Calculated properties

At the r2SCAN+rVV10 level, Cd₃Te₂S (Imm2, no. 44) shows a formation energy of -0.59 eV/atom.
According to HSE06+D3, ordered In₀.₈₇₅Ga₀.₁₂₅Sb (F4̄3m, no. 216) has a formation energy of -0.12 eV/atom.
According to r2SCAN+rVV10, Y2Ni4GaGe3 (P-4m2) has a formation energy of -0.73 eV/atom.
According to r2SCANh, Cu9Al27As17PSe18 (Pmm2) has a formation energy of -0.73 eV/atom.
According to r²SCAN, Hf₂MnSi₂ (C2/m, no. 12) has a formation energy of -0.73 eV/atom.
According to r²SCAN, NaSn₃P₃ (Pmc2₁, no. 26) has a formation energy of -0.22 eV/atom.
According to r²SCAN, thenardite-type cadmium orthosilicate has a formation energy of -2.07 eV/atom.
According to r2SCAN+rVV10, Ag₂ZnAlF₇ (Imma, no. 74) has a formation energy of -2.59 eV/atom.
At the r2SCAN+rVV10 level, delafossite copper gallium oxide (R3̄m, no. 166) shows a formation energy of -1.54 eV/atom.
According to B3LYP, Cu₂SiS₃ (Cc, no. 9) has a formation energy of -0.58 eV/atom.
At the r2SCAN+rVV10 level, BeAu₂SiSe₄ (I4̄, no. 82) shows a formation energy of -0.29 eV/atom.
According to r2SCAN+rVV10, Ga₁₅WSe₄₀ (P1, no. 1) has a formation energy of -0.42 eV/atom.